Simulation summary

4H-CSi, Nb_{Si}, 4H polytype, charge -1, spin 1, on the quasi-cubic site of Si, about C3v symmetry, nucleus: Si with 4 C at 1.83 to 1.90 Å, 3.13 Å from the atom with the most spin, mean of 6 alike by DD-PBE0 on HSE06 geometries → Voronoi spin population of the atom 0.020 electrons